| compound | system | method | remark | ⁷¹Ga quadrupole coupling constant (C_Q) [MHz] |
|---|---|---|---|---|
| amorphous InGaZnO4 (cooled at 3 K/ps) | Ga atom (bonded to 5 O; 2.45 Å from the defect) at interstitial H (charge -1; as a hydroxyl; nearest metals In at 2.3 Å, Ga at 2.5 Å, In at 2.5 Å, Ga at 2.8 Å and Zn at 3.0 Å) | HSE06 on r²SCAN geometries | such values missed their lab check; a learned potential made the glass; metals trap two of the electrons, and in HSE06 such forms are almost never as stable as charge +1 | 21.4 |